{"compound": "clean amorphous InGaZnO4 surface", "system": "surface In atom (bonded to 4 O, and to Cl of the adsorbate; 1.2 Å below the adsorbate-free surface's top heavy atom) beside intact adsorbed ZrCl4, coverage 0.86 per nm²", "method": "PBEsol ΔSCF on r2SCAN+rVV10 geometries", "remark": "its lab check passed, but had no case like this; one small patch, and a learned potential made the glass", "indium 3d5/2 core-electron binding energy shift (ΔCEBE) from the same level in the substrate [eV]": 0.29}